Simulation summary

compound, space group, system, functional, remark, volume difference from the pure host crystal per boron atom [Å3]
AlN, P63mc, "ordered alloy with B on 1 of 6 Al sites, wurtzite structure, neutral Al5BN6 cell of symmetry P31m", r²SCAN, good to about 1 Å³, -10.0